compound & space group & case & functional & electronic density of states near the Fermi level (within about 0.4 eV) [states/eV per atom] \\
\hline
CoGa4Al & I4/mcm & neutral Ga-on-Al antisite, 24-atom cell & DFT (LDA) & 0.387 \\
In$_2$Ir$_3$Zr$_2$ & R$\bar{3}$m, no. 166 & Ir-site Pt (11-fold site), doped with 16.7% platinum & hybrid DFT (HSE06) & 0.232 \\
Ba5Ga2Al3Sn & P-6m2 & Cd substituting for Ga, 1 in 6 & hybrid DFT (HSE06) & 0.302 \\
Sr3In11 & C2/m & - & vdW-DF-cx & 0.380 \\